DFT results

gaseous AsH2(hmds)⁻ (doublet, in loosely held pieces, anion of: (bis(trimethylsilyl)amino)arsine) was studied in ωB97X-D3(BJ), where its shortest As–H interatomic distance equals 1.519 angstrom and its d(As–N) equals 2.662 angstrom.